First-principles data

- glassy AsTeS (atomic ratio As:Te:S = 13:56:31): r²SCAN+rVV10 (remark: a learned potential made the glass) harmonic lattice specific heat CV at 100 K 0.199 J/(g K), harmonic lattice specific heat CV at 150 K 0.230 J/(g K), harmonic lattice specific heat CV at 200 K 0.246 J/(g K), harmonic lattice specific heat CV at 250 K 0.255 J/(g K), harmonic lattice specific heat CV at 300 K 0.260 J/(g K), harmonic lattice specific heat CV at 400 K 0.266 J/(g K)
- non-crystalline ZrCo (atomic ratio Zr:Co = 81:19): DFT (r2SCAN) (remark: a learned potential made the glass) harmonic lattice specific heat CV at 500 K 0.289 J/(g K), harmonic lattice specific heat CV at 600 K 0.290 J/(g K)
- glassy Ti₂₀.₃Mg₁₉.₅O₆₀.₂: r²SCAN+rVV10 (remark: a learned potential made the glass) harmonic lattice specific heat CV at 100 K 0.254 J/(g K), harmonic lattice specific heat CV at 150 K 0.428 J/(g K), harmonic lattice specific heat CV at 200 K 0.569 J/(g K), harmonic lattice specific heat CV at 250 K 0.675 J/(g K), harmonic lattice specific heat CV at 300 K 0.753 J/(g K), harmonic lattice specific heat CV at 400 K 0.853 J/(g K)
- non-crystalline WLa (atomic ratio W:La = 76:24): DFT (r2SCAN) (remark: a learned potential made the glass; the alloy has partly unmixed) harmonic lattice specific heat CV at 100 K 0.112 J/(g K), harmonic lattice specific heat CV at 150 K 0.128 J/(g K), harmonic lattice specific heat CV at 200 K 0.135 J/(g K), harmonic lattice specific heat CV at 250 K 0.138 J/(g K), harmonic lattice specific heat CV at 300 K 0.140 J/(g K), harmonic lattice specific heat CV at 400 K 0.142 J/(g K)
- glassy Si₂₂.₈Al₆P₄.₇O₆₆.₄: r²SCAN+rVV10 (remark: a learned potential made the glass) harmonic lattice specific heat CV at 500 K 0.971 J/(g K), harmonic lattice specific heat CV at 600 K 1.04 J/(g K)
- glassy SiTeSe (atomic ratio Si:Te:Se = 33:49:18): r²SCAN+rVV10 (remark: a learned potential made the glass) harmonic lattice specific heat CV at 500 K 0.280 J/(g K), harmonic lattice specific heat CV at 600 K 0.283 J/(g K)
- glassy AsTeS (atomic ratio As:Te:S = 8:60:32): r²SCAN+rVV10 (remark: a learned potential made the glass) harmonic lattice specific heat CV at 100 K 0.198 J/(g K), harmonic lattice specific heat CV at 150 K 0.227 J/(g K), harmonic lattice specific heat CV at 200 K 0.242 J/(g K), harmonic lattice specific heat CV at 250 K 0.250 J/(g K), harmonic lattice specific heat CV at 300 K 0.256 J/(g K), harmonic lattice specific heat CV at 400 K 0.261 J/(g K)
- amorphous Si50Mg27Y23 oxide: r²SCAN+rVV10 (remark: a learned potential made the glass) harmonic lattice specific heat CV at 500 K 0.814 J/(g K), harmonic lattice specific heat CV at 600 K 0.856 J/(g K)
- glassy AsS (atomic ratio As:S = 45:55): r²SCAN+rVV10 (remark: a learned potential made the glass) harmonic lattice specific heat CV at 100 K 0.275 J/(g K), harmonic lattice specific heat CV at 150 K 0.352 J/(g K), harmonic lattice specific heat CV at 200 K 0.398 J/(g K), harmonic lattice specific heat CV at 250 K 0.425 J/(g K), harmonic lattice specific heat CV at 300 K 0.441 J/(g K), harmonic lattice specific heat CV at 400 K 0.459 J/(g K)
- glassy Si₂₃.₄K₁₃Na₆.₉O₅₆.₇: r²SCAN+rVV10 (remark: a learned potential made the glass; the cells have voids) harmonic lattice specific heat CV at 100 K 0.359 J/(g K), harmonic lattice specific heat CV at 150 K 0.501 J/(g K), harmonic lattice specific heat CV at 200 K 0.609 J/(g K), harmonic lattice specific heat CV at 250 K 0.694 J/(g K), harmonic lattice specific heat CV at 300 K 0.764 J/(g K), harmonic lattice specific heat CV at 400 K 0.866 J/(g K)
- glassy SiN:H (50 at.% Si, 10 at.% N and 40 at.% H, density 1.798 g/cm³): r²SCAN+rVV10 (remark: a learned potential made the glass; the alloy has partly unmixed) harmonic lattice specific heat CV at 500 K 1.16 J/(g K), harmonic lattice specific heat CV at 600 K 1.23 J/(g K)
- glassy Si₁₈.₂La₁₄.₅B₃.₆O₆₃.₆: r²SCAN+rVV10 (remark: a learned potential made the glass) harmonic lattice specific heat CV at 500 K 0.578 J/(g K), harmonic lattice specific heat CV at 600 K 0.607 J/(g K)
- amorphous Si89La11 oxynitride with 65% N: r²SCAN+rVV10 (remark: a learned potential made the glass) harmonic lattice specific heat CV at 100 K 0.175 J/(g K), harmonic lattice specific heat CV at 150 K 0.298 J/(g K), harmonic lattice specific heat CV at 200 K 0.408 J/(g K), harmonic lattice specific heat CV at 250 K 0.504 J/(g K), harmonic lattice specific heat CV at 300 K 0.584 J/(g K), harmonic lattice specific heat CV at 400 K 0.703 J/(g K)
- glassy Si–Ca–O–N (29.9 at.% Si, 7.9 at.% Ca, 51 at.% O and 11.2 at.% N): r²SCAN+rVV10 (remark: a learned potential made the glass) harmonic lattice specific heat CV at 500 K 0.936 J/(g K), harmonic lattice specific heat CV at 600 K 0.994 J/(g K)
- glassy In₂₀.₄Ga₁₀.₈Sn₄.₆Hf₂.₇O₆₁.₅: r²SCAN+rVV10 (remark: a learned potential made the glass) harmonic lattice specific heat CV at 500 K 0.439 J/(g K), harmonic lattice specific heat CV at 600 K 0.453 J/(g K)
- glassy Sn₁₅.₉Ge₉.₁W₆.₂O₆₈.₈: r²SCAN+rVV10 (remark: a learned potential made the glass) harmonic lattice specific heat CV at 500 K 0.454 J/(g K), harmonic lattice specific heat CV at 600 K 0.471 J/(g K)